Calculated properties

reaction Rh(CH3C(O)CHC(CH2)O)(cod)* → Rh(cod)* + CH3C(O)CHC(CH2)O* on Rh(100), cod: 1,5-cyclooctadiene / optB88-vdW//rev-vdW-DF2 (remark: this method puts whole depositions too far uphill; a bond is so stretched that an adsorbate may be little more than its pieces) / reaction energy for separately adsorbed reactants and products: -0.40 eV
alpha-cristobalite SiO2 (101) surface carrying 4.9 × 10¹⁴ single silanols/cm², band of the O-H stretch of OH bonded to Si (one mode per cell) at the reacting site before the step Y-O-H* + HfCl4 → Y-O-HfCl3* + HCl (earlier: YCp3 binds at O-H and loses Cp as CpH, then H2O replaces the grafted group's Cp with OH, releasing CpH (twice)), slab model with a cell area of 1.6 nm² / PBEsol (remark: not checked against measurements; one OH had gained or lost an atom beforehand, which the equation doesn't show; rough, from few k-points) / in-plane IR intensity per cell (x + y): 240 km/mol
clean Ru(0001) surface, C atom (bonded to 3 H and C, and to Ru of the surface) of intact adsorbed Mo(NtBu)2(NMe2)2, at a coverage of 0.63/nm² / PBEsol ΔSCF on r²SCAN+rVV10 geometries (remark: its lab check passed, but had no case like this; partly dissociated, with a bond stretched by over 18%) / C 1s binding energy (referenced to the Fermi level, calibrated to one measured line): 284.30 eV
AlN(0001) surface with three F atoms per four surface Al atoms, Mo atom (bonded to 2 O and 2 Cl, and to F of the surface) of intact adsorbed MoO2Cl2, at a coverage of 1.00/nm² / r²SCAN on r²SCAN+rVV10 geometries (remark: the slab has an unscreened polarization field; a bond of the surface opens) / ground-state Bader charge of Mo: 2.55 e
amorphous indium zinc oxide with an atomic In:Zn ratio of 1:2, Zn atom (bonded to 4 O; 3.24 Å from the defect) at an O vacancy (charge +2; the missing O was bonded to 2 In and 2 Zn; nearest metals Zn at 2.2 Å, In at 2.5 Å, In at 2.6 Å, Zn at 2.7 Å and Zn at 3.1 Å) / r2SCAN (remark: not checked against measurements; a learned potential made the glass; without the cell's charged background, about 0.2 eV higher per unit of positive charge; with the core hole its sign may differ) / Zn 1s BE shift (initial state only) vs. mean Zn BE of the defect-free film: 0.14 eV / initial-state Zn 1s core-level binding energy shift relative to the same atom in the defect-free structure: 0.10 eV
a-HfO2 (6.7 OH/nm²), C atom (bonded to 3 H and C; one of 2 alike) of intact adsorbed HNEt2, at a coverage of 0.84/nm² / r²SCAN+rVV10 (remark: one small patch, and a learned potential made the glass) / C–H bond length: 1.09 Å / C–C bond length: 1.51 Å / z coordinate relative to the highest non-hydrogen atom of the slab without adsorbate: 0.0 Å
amorphous gallium zinc oxide with an atomic Ga:Zn ratio of 1:2, Zn atom (bonded to 4 O; 4.00 Å from the defect) at an O vacancy (charge 0; the missing O was bonded to 1 Ga and 2 Zn; nearest metals Zn at 1.3 Å, Ga at 1.6 Å, Zn at 1.7 Å, Zn at 3.4 Å and Ga at 3.5 Å) / r2SCAN (remark: such values missed their lab check; a learned potential made the glass) / C_Q (e²qQ/h) of ⁶⁷Zn: -22.9 MHz / asymmetry parameter η of the electric field gradient tensor: 0.74
bare (-111) surface of the monoclinic polymorph of ZrO2, ordered monolayer of the carboxylic acid C13H10O2 (R-COOH → RCOO* + H*, R = biphenyl-4-yl, H* on a surface anion) / optB88-vdW on rev-vdW-DF2 geometries (remark: this kind of calculation missed its lab check) / grafting density that minimizes the energy per molecule (candidates 2.25 and 4.51): 2.25 molecules/nm²
gallium mononitride, Be–Ca complex (Be_Ga–Ca_Ga), spin state with total moment 1 μB for defect charge +1 and 0 μB for defect charge 0 / HISS / mass-weighted displacement ΔQ between charge states +1 and 0: 1.99 amu^½ Å / max. atomic displacement, +1/0: 0.16 Å
amorphous indium gallium oxide with an atomic In:Ga ratio of 2:1, O atom (bonded to 3 In and 1 Ga at 1.98 to 2.32 Å), pristine, quenched model 8 / HSE06 on r²SCAN geometries (remark: such values missed their lab check; a learned potential made the glass) / ¹⁷O quadrupolar coupling constant C_Q: 3.14 MHz
the aqueous cleavage of the Ga-P bond of Ga(OH)2(H2O)-PH2 (a cluster model of GaP) by HBr, 3 further explicit waters, etchant at 1 mol/L, its parts already together, a path on which the metal first binds the new group / PBE0-D3(BJ)/SMD//B3LYP-D4 (remark: this method missed its lab check; the vibrations don't confirm a saddle; includes the metal's uptake of water; the metal may hold too few waters) / G_rel of the 1st TS (forming Ga–Br bond, 25 °C, zero at separated reactants): -18.2 kJ/mol
(100) silicon with a 2×1 dimer reconstruction and every dimer atom singly H-terminated, etch step (*Si)2(*SiH)Si• + CF4(g) → (*Si)2(*SiH)SiF + CF3(g) (the dangling bond taking F from CF4), lateral cell size: 1.18 nm² / RPBE//r²SCAN+rVV10 (remark: not checked against measurements) / ΔE_ads prior to reaction (< 0 when bound): 0.12 eV / ΔE_rxn with reactants and products at infinite separation: -0.31 eV / final-state energy relative to the separated reactants (products still adsorbed): -0.25 eV / desorption energy of the gas-phase product: -0.06 eV
aqueous reaction SiF3(N(CH3)(SiH3)) + H3PO4 → SiH3(NHCH3) + SiF3(OP(O)(OH)2), 1 M undissociated species in pure water, implicit solvent only / PBE0-D3(BJ)/SMD//B3LYP-D4 (remark: checked against only a few measurements) / ΔG_rxn at 25 °C: -10.2 kJ/mol
hexagonal La2O3 [P-3m1], Ga on La's site / r²SCAN with HSE06 band edges (remark: such peaks were too low in GaN) / peak photon energy emitted if hole capture by the -2 charge state is radiative: 1.96 eV
beta-trisilicon tetranitride, Bi replacing Si, charge state -1, Bi relaxed off-center, resembling an interstitial–vacancy pair / r2SCAN / shortest Bi–N distance among the neighbors of Bi and of its initial site: 2.16 Å / Bi–N bond-stretching force constant (closest N atom among the neighbours of Bi and of its original site): 11.2 eV/Å² / bismuth–nitrogen separation (2nd–3rd closest N atoms neighbouring Bi or its initial position): 2.19 Å / Bi–N bond-stretching force constant k (2nd–3rd closest N among the neighbours of Bi and of its original site): 9.5 eV/Å² / Bi–N distance (4th nearest N among the neighbors of Bi and of its original site): 3.63 Å / Bi–N stretching force constant for the 4th nearest N among the neighbors of Bi and of its initial site: -0.9 eV/Å²
antipolar Pbca phase of Hf0.5Zr0.5O2 with Mg and W substituted on 6.25% and 6.25% of the cation sites, respectively, cell and ions relaxed to zero stress, single Hf14Zr14Mg2W2O64 SQS cell / r²SCAN+rVV10 (remark: not checked against measurements) / smallest pseudocubic lattice constant: 4.991 Å / intermediate-length cell edge in the pseudocubic setting: 5.053 Å / longest cell edge in the pseudocubic setting: 5.217 Å